DFT results

wurtzite cadmium selenide, (10-10) facet, 14.9 Å thick layer by WC → IP 5.69 eV [experimental value: CdSe (P63mc): ionisation energy = 6.65 eV]
Zr2NbCN2 in I4/mmm, no. 139 by DFT (PBEsol) → density of electronic states g(E) within roughly 0.2 eV on either side of the Fermi level 0.295 states/eV per atom, Voigt–Reuss–Hill shear modulus 176.6 GPa, Young's modulus (Voigt–Reuss–Hill average) 437.3 GPa, C11 529.7 GPa, C12 232.4 GPa, C13 107.8 GPa
ZrNb3N4 in P-6m2, no. 187 by DFT (PBEsol) (remark: without LO-TO splitting) → highest optical phonon frequency at Γ 656 cm⁻¹
AgCrO3F in C2/m, no. 12, point defect N_O (1-fold site), N doping level: 8.33% by r2SCAN+D3(BJ) → lattice parameter a 9.129 Å, b-axis length 7.587 Å, unit-cell parameter c 4.862 Å, ⟨d_NN⟩ at the dopant site 1.663 Å, relative change in volume per atom -0.145 %
Pd2AgZn6 in P-62m, no. 189 by r2SCAN meta-GGA → mean atomic volume 14.6 Å³/atom
BVO (BiVO4) in C2, no. 5 by MS2 (remark: doubtful: it includes the strain energy of another functional's geometry) → ΔE_f -1.97 eV per atom
Ti2Ni in Fd-3m, Bi substituting for Ti (14-fold site), 1 in 16 by DFT (PBEsol) → substitution energy E_sub 0.09 eV
HCrO2 in Pc, no. 7 by r2SCAN meta-GGA → largest atomic spin magnetic moment 2.527 μ_B
Cd3Zn2S2Se3 in Cm by HSE06 hybrid DFT → calculated max. energy gap near E_F 1.617 eV, calculated E_gap (HOMO-LUMO) 1.617 eV
TiTaMnIr, (110) surface slab, ≈9 Å thick, Ir → Pt substitution at the outermost Ir sites by DFT-LDA → density of electronic states g(E) within roughly 0.2 eV on either side of the Fermi level 0.620 states/eV per atom
L21 MnCo2Al by PBEsol+SOC → density of electronic states g(E) within roughly 0.4 eV on either side of the Fermi level 0.753 states/eV per atom, largest atomic spin magnetic moment 2.636 μ_B, largest orbital moment magnitude on any atom 0.016 μ_B
BaSbO3 in R-3, no. 148 by HSE06 hybrid DFT → ΔE_f -2.07 eV per atom
TaCu2Al in P4mm by r2SCAN meta-GGA → lattice parameter a 2.823 Å, unit-cell parameter c 6.948 Å
gamma-TiAl in P4/mmm, Ta substituting for Ti, 1 in 16 by SOGGA → density of electronic states g(E) within roughly 0.4 eV on either side of the Fermi level 0.861 states/eV per atom
Co3CuAu5In6 in Cm, no. 8, dopants on nearby sites by DFT (PBEsol) → density of electronic states g(E) within roughly 0.4 eV on either side of the Fermi level 0.773 states/eV per atom, spin polarization near the Fermi level -39.36 %, largest atomic spin magnetic moment 1.021 μ_B, pair interaction energy E_int (negative values indicate attraction) 0.084 eV
IrSbAs in P2_1/c, no. 14, (001) facet, 11.7 Å thick layer by HISS → work function 4.83 eV
chalcopyrite copper indium telluride, point defect Mn_Cu, substituted fraction x = 1/10 by DFT-LDA (remark: doubtful: it includes the strain energy of another functional's geometry) → substitution energy E_sub 1.25 eV
PtCu2 in P-3m1, no. 164, (10-10) facet, 9.2 Å thick layer by r2SCAN+D3(BJ)-ATM+SOC → density of electronic states g(E) within roughly 0.2 eV on either side of the Fermi level 0.490 states/eV per atom
TiIr4Al5 in P4/mmm, no. 123, (110) facet, 6.2 Å thick layer by MACE-MPA-0 (machine-learned potential) → surface energy σ 1.89 J/m2
chalcopyrite CuGaTe2 in I-42d, Ge substituting for Te, 1 in 16 by DFT (PBEsol) → substitution energy E_sub 1.35 eV
AuCu4 in I4/mmm, (110) surface, 3.8 Å film by DFT-LDA → density of electronic states g(E) within roughly 0.2 eV on either side of the Fermi level 0.369 states/eV per atom
UFe2Si2 in I4/mmm, no. 139 by PBEsol+SOC → magnetization M 0.02 μB per atom
BeSe in P4/nmm by r2SCAN50 → calculated max. energy gap near E_F 5.782 eV, calculated E_gap (HOMO-LUMO) 5.782 eV [experimental value: BeSe (adamantine, F-43m): band gap = 4.3 eV (300 K)]
Zr4AuSnC2 in P-6m2, neutral C interstitial, 32-atom cell, from the pure elements by DFT (PBEsol) → formation energy E_f 0.84 eV
Cs2TlAs in P2_1/m, no. 11, (010) facet, 7.5 Å thick layer by WC → IP 2.35 eV
platinum pernitride (PtN2) in Pa-3, no. 205, (001) facet, 7.2 Å thick layer by HLE17 → electron affinity χ 6.17 eV
Cs2HgSnTe4 in I-42m, no. 121, (100) facet, 4.5 Å thick layer by DFT-LDA → electron affinity χ 3.66 eV
Cu2AlGaBr8 in C2 by HSE06 hybrid DFT → median energy of optical transitions 9.244 eV
CuF3 in P6322, Cd substituting for Cu, 1 in 6 by r2SCAN+D4 → net μ_spin per cell 1 μ_B, largest atomic spin magnetic moment 1.129 μ_B
LaScAl2 in P4/mmm, no. 123, (110) facet, 12.5 Å thick layer by BLYP → work function 2.93 eV
PdCu8 in I4/mmm, no. 139, (100) facet, 11.5 Å thick layer by HISS (remark: doubtful: it includes the strain energy of another functional's geometry) → surface energy σ 1.53 J/m2
In3SbSe2 in I4/mmm, no. 139, neutral point defect V_Sb, simulation box of 30 atoms by HSE12s → density of electronic states g(E) within roughly 0.4 eV on either side of the Fermi level 0.242 states/eV per atom